DFT results

formula; symmetry; system; theory; lattice thermal conductivity along c at 300 K by the Boltzmann equation in HSE06 [W/(m K)]
Mg2ZnTe3; Cc; temperature: 300; DFT-HSE06; 11.13
Al4TiO8; C2/m; temperature: 300; DFT-HSE06; 14.29
BaSiF6; R-3m; temperature: 300; DFT-HSE06; 2.80
Cu2BeGeTe4; I-4; temperature: 300; DFT-HSE06; 9.90
Cu3VTe2Se2; Cmm2; temperature: 300; DFT-HSE06; 4.34
scheelite-type CaZnF4; -; temperature: 300; DFT-HSE06; 2.01
ThTe3; P2_1/m; temperature: 300; HSE06+D3; 0.95
ordered Ga0.5Al0.5N; P3m1; temperature: 300; DFT-HSE06; 138.58
Al2SnO4F2; Pnma; temperature: 300; DFT-HSE06; 8.34
Ag2Al2SeS3; C2; temperature: 300; DFT-HSE06; 1.38
ordered Mg0.5Zn0.5S; Pna2_1; temperature: 300; DFT-HSE06; 13.33
AgIn5Se8; P-42m; temperature: 300; DFT-HSE06; 1.42